Simulation summary

fluorinated cubic bixbyite In2O3(111) with 3.4 bridging F/nm², recoil ejection of O from the surface, one run with a 7.707 eV kick on the O atom 0.63 Å under the highest atom, 3-fold O-In bonded to the surface, 25° from the outward normal at a random open azimuth, 1.78 nm² surface cell at 0 K by r2SCAN molecular dynamics -> force on oxygen directed back towards the surface at 6.69 fs 2.69 eV/Å, force on oxygen directed back towards the surface at 13.16 fs 4.01 eV/Å, force on oxygen directed back towards the surface at 21.05 fs 2.72 eV/Å, force on oxygen directed back towards the surface at 32.16 fs 1.70 eV/Å, force on oxygen directed back towards the surface at 47.5 fs 0.90 eV/Å, force on oxygen directed back towards the surface at 67.94 fs 0.30 eV/Å
bare α-Al2O3 (1-102) slab, recoil ejection of O from the surface, PKA: O with 4 O–Al bonds to the surface, depth from topmost atom: 0.92 Å, E_PKA = 13.66 eV, direction: outward normal, cell: 1.22 nm², temperature: 0 K, one trajectory by r2SCAN molecular dynamics -> force on oxygen directed back towards the surface at 42.47 fs 1.77 eV/Å, force on oxygen directed back towards the surface at 54.51 fs 1.20 eV/Å, force on oxygen directed back towards the surface at 67 fs 0.76 eV/Å, force on oxygen directed back towards the surface at 84.7 fs 0.43 eV/Å, force on oxygen directed back towards the surface at 105.7 fs 0.22 eV/Å
initially bare cubic TaN(100), then modified (N replaced by O: 7.8 per nm²), recoil ejection of O from the surface, individual trajectory of oxygen recoiling perpendicularly outward from the very top of the slab, initial kinetic energy 9.367 eV, 2 O–Ta bonds to the surface, 0 K, 0.77 nm² cell by r2SCAN molecular dynamics -> force on oxygen directed back towards the surface at 5.24 fs 5.87 eV/Å, force on oxygen directed back towards the surface at 11.57 fs 6.06 eV/Å, force on oxygen directed back towards the surface at 20.23 fs 2.60 eV/Å, force on oxygen directed back towards the surface at 29.6 fs 1.59 eV/Å, force on oxygen directed back towards the surface at 44.1 fs 0.66 eV/Å, force on oxygen directed back towards the surface at 60.89 fs 0.24 eV/Å
bare anatase TiO2(101), recoil ejection of O from the surface, PKA: outermost O, 2 O-Ti bonds to the surface, recoil energy 9.531 eV at polar angle 25° from the outward normal, random unblocked azimuth, 1.16 nm² cell, 0 K, single MD trajectory by r2SCAN molecular dynamics -> force on oxygen directed back towards the surface at 6.16 fs 6.08 eV/Å, force on oxygen directed back towards the surface at 12.83 fs 2.99 eV/Å, force on oxygen directed back towards the surface at 23.12 fs 1.97 eV/Å, force on oxygen directed back towards the surface at 34.39 fs 1.21 eV/Å, force on oxygen directed back towards the surface at 51.13 fs 0.38 eV/Å